Computed values

K$_2$NiVS$_4$ [Fddd, orthorhombic]; r2SCAN; energy above the convex hull: 0.0 meV/atom; energy of cohesion: 4.04 eV atom⁻¹; calculated density: 2.66 g cm⁻³
ordered Hf$_{0.5}$Ti$_{0.5}$CuSi$_2$ [P4mm, tetragonal]; r2SCAN; CIELAB lightness L*: 77; CIELAB a*: 5; b* (CIELAB color): 1; colour coordinate C* (CIELAB): 5
NaAgCl$_3$ [R$\bar{3}$c, rhombohedral]; r2SCAN; Ag 4d PDOS per atom integrated over occupied states: 9.5; occupied Ag 4d band center relative to the Fermi level: -3.47 eV; Cl 3p PDOS per atom integrated over occupied states: 5.6; occupied Cl 3p band center relative to the Fermi level: -2.42 eV
MgPd$_2$Zn$_{10}$ [Fmmm, orthorhombic]; r2SCAN; EFG V$_{zz}$ (Mg): -0.51 ×10²¹ V/m²; asymmetry parameter of the electric field gradient at Mg: 0.99; size of the Mg NMR quadrupolar coupling C$_Q$: 2.47 MHz; position of the highest-frequency peak in the magnesium NQR spectrum: 0.656 MHz; EFG V$_{zz}$ (Pd): -8.44 ×10²¹ V/m²; asymmetry parameter of the electric field gradient at Pd: 0.02